Calculated properties

We ran dielectric-dependent range-separated hybrid r2SCAN on Ge on Ga's site in free-standing monolayer GaSe (remark: such values missed their lab check) and found that its transition level ε(0/+1) measured from the VBM is 2.25 eV, its transition level ε(0/+1) measured down from the CBM is 1.49 eV, its Fermi-level position of the +1/0 charge-state transition, with the vacuum level as zero is -4.54 eV, its transition level ε(−1/0) measured from the VBM is 2.70 eV, its transition level ε(−1/0) measured down from the CBM is 1.03 eV and its Fermi-level position of the 0/-1 charge-state transition, with the vacuum level as zero is -4.09 eV.

When a (110) superlattice of perovskite SrTiO3 and SrZrO3 (1 and 1 cation planes in turn, stress-free, space group P21) is calculated with r2SCAN+rVV10 (remark: not checked against measurements), the average Sr–ligand bond length is 2.717 angstrom, the minimum bond length around Sr is 2.508 angstrom, the effective coordination number (ECoN) of Sr is 9.3, the maximum displacement d_max of Sr from its ideal site is 0.13 angstrom, the average Zr–ligand bond length is 2.077 angstrom and the minimum bond length around Zr is 2.052 angstrom.

When a free-standing (110) film of 8 cation layers cut from polar orthorhombic (Pca21) HfO2 (polar axis c, with 2 H2O taken up on each face per 36 Å² cell) is calculated with one-shot HSE06 on r2SCAN+rVV10 orbitals and geometries (remark: not checked against measurements; sensitive to the arrangement of H; the k-mesh can miss a band edge), the E_vac − E_CBM(bulk) averaged over both faces is 1.25 eV.

When a perfect crystal of fcc Cu (uniaxial tensile strain perpendicular to (113) at 0 K, no Poisson contraction or shear, minimal cell precluding slip, positive in tension) is calculated with DFT (PBEsol), the σnn(ε = 0%) is 0.1 GPa, the σnn(ε = 3%) is 6.3 GPa, the σnn(ε = 6%) is 11.1 GPa, the σnn(ε = 9%) is 15.0 GPa, the σnn(ε = 12%) is 18.1 GPa and the σnn(ε = 15%) is 20.4 GPa.

When moly disilicide (space group I4/mmm) (C11b structure, equibiaxial tension in the (110) plane, out-of-plane stress relaxed) is calculated with r2SCAN meta-GGA (remark: past the first instability in r2SCAN), the normal stress σ along the in-plane [001] direction at the highest point of the stress-strain curve (σ > 0 in tension) is 35.6 GPa, the in-plane normal stress σ ⊥ [001] at σ_max (+ for tension) is 33.6 GPa, the smallest molybdenum–silicon separation at maximum stress between atoms that were neighbours at zero strain is 2.58 angstrom, the longest Mo-Si distance at maximum stress among pairs that are neighbours in the undeformed lattice is 3.06 angstrom, the shortest Si–Si bond length at peak stress among bonds present in the unstrained crystal is 2.73 angstrom and the max. Si-Si interatomic distance at max. stress (zero-strain neighbor list) is 3.07 angstrom.

When an ordered monolayer of the alkene C4H8 (Si-H* + R-CH=CH2 → Si-CH2CH2R*, R = ethyl) on H-passivated Si(111) surface with one H per top-layer Si (3.91 × 10¹⁴ molecules/cm², 2 per cell) is calculated with rev-vdW-DF2 (remark: this kind of calculation missed its lab check), the monolayer thickness (top atom of the uncoated surface to top atom of the molecules, excluding H) is 4.9 angstrom.

When the aqueous [La(C2H6O7P2)(H2O)6]⁺ ion (square antiprismatic, singlet, ligand bound by 2 phosphoryl O, protonated at alcohol O and phosphoryl O ×2; ligand, in any protonation state: 1-hydroxyethane-1,1-diphosphonate) is calculated with ωB97M-V/SMD//B3LYP-D4 with no outer waters, the highest occupied molecular orbital (HOMO) energy is -9.837 eV, the lowest unoccupied molecular orbital (LUMO) energy (state may be diffuse) is 0.330 eV, the implicit-solvent free energy of solvation is -589.7 kJ mol⁻¹ and the μ (center-of-mass origin) is 30.15 D.

When Hf0.5Zr0.5O2:La (Pca2₁, 6.25% cation-site substitution, 1.56% of O sites vacant for charge balance) ((111)-oriented film at -2% epitaxial strain, biaxial, one Hf15Zr15La2O63 special quasirandom structure, uniform switching through the Pbcm phase, oxygen ions passing through the cation planes) is calculated with r2SCAN meta-GGA (remark: not checked against measurements), the barrier height for polarization switching is 137.1 meV per formula unit, the relative energy of the reversed state (initial state = 0, dopants not redistributed) is 13.2 meV per formula unit and the c-axis spontaneous polarization, half the polarization change on switching is 65.3 μC cm⁻².

We ran LC-ωPBE-D3(BJ)/SMD//B3LYP-D4 on the aqueous cleavage of the B-N bond of B(OH)2-NHBH2 (a cluster model of boron nitride) by HF with H3O⁺ (extra explicit H2O: 3, etchant: 1 mol/L, preassociated, mechanism: associative) (remark: this method missed its lab check; in ωB97M-V/SMD it lies below a neighboring minimum, so is no barrier from that side) and found that its Gibbs free energy of the second transition state (H transfer) relative to the separated reactants at 25 °C is 32.6 kJ mol⁻¹.

When gaseous Ru(Me-amd)(CO)⁻ (anion of: carbonyl(N,N'-dimethylacetamidinato)ruthenium) is calculated with ωB97M-V//ωB97X-D3(BJ), the spin multiplicity of the ground state is 3.

When a surface Al atom (bonded to 6 O; 0.7 Å below the adsorbate-free surface's top heavy atom) beside the adsorbed product of the step SiMe3Cl → SiMe3* + Cl* on bare α-Al2O3(0001) (coverage 0.73 per nm²) is calculated with HSE06 ΔSCF on r2SCAN+rVV10 geometries (remark: its lab check passed, but had no case like this; its calibration, in a metal, may not carry over; the product may have lower forms), the Al 2p3/2 XPS binding energy referred to the vacuum level of the surface before adsorption and calibrated to a single measured peak is 78.62 eV.

We ran CCSD(T)//ωB97X-D3(BJ) on the gas-phase dissociative ionization e⁻ + RuMeCl → RuCl⁺ + CH3 + 2 e⁻ (remark: not checked against measurements; a ground state's spin is unsure) and found that its thermodynamic energy threshold E_thr at 0 K is 10.46 eV.

When PH3 on amorphous SiO2 (4.1 F per nm²) (undissociated, 0.69 molecules/nm²) is calculated with r2SCAN+rVV10 (remark: one small patch, and a learned potential made the glass; the surface is metastable, as it has a lower form), the deformation energy of the substrate is 0.00 eV, the deformation energy of the adsorbate is 0.00 eV, the ΔE_int of the deformed adsorbate and slab is -0.28 eV, the nonlocal correlation contribution to the adsorption energy (dispersion) is -0.19 eV, the ΔE_ZPE on adsorption is 0.05 eV and the highest harmonic ν̃ of the adsorbate is 2418 cm-1.

We ran optB88-vdW//r2SCAN+rVV10 on the reaction N-H* + MoOCl4 → N-MoCl4(OH)* on AlN(0001) with 75% of the surface Al atoms bearing NH2 and 25% bearing NH3 (1.00 nm² periodic slab model) (remark: r2SCAN+rVV10 missed its lab check on barriers; an electron probably moves on adsorption; other bonds change too; the adsorbed molecule is an ion; the polar slab has an unscreened field) and found that its barrier height measured from the adsorbed state is 1.27 eV.

When the reaction H* + H* → H2(g) (recombinative desorption) at the two atoms of one dimer (Ge-H and Ge-H) on otherwise clean Ge(001)-2x1 strained in plane by −3.0% (2.41 nm² simulation cell) is calculated with RPBE//r2SCAN+rVV10 (remark: not checked against measurements; other bonds change too; the surface rearranged as it relaxed), the overall reaction energy, products separated is 0.64 eV, the ΔE_rxn (adsorbed products, before desorption) is 0.66 eV and the desorption energy E_des (gaseous product) is -0.03 eV.

When an O atom (bonded to 2 In and 1 Ga; 3.70 Å from the defect) at interstitial H (charge +1; as a hydroxyl; nearest metals In at 2.5 Å, In at 2.6 Å, In at 2.8 Å, Ga at 3.1 Å and In at 3.1 Å) in amorphous In-Ga-Zn oxide (In:Ga:Zn = 4:1:1) is calculated with HSE06 on r2SCAN geometries (remark: such values missed their lab check; a learned potential made the glass), the C_Q(¹⁷O) is 5.56 MHz.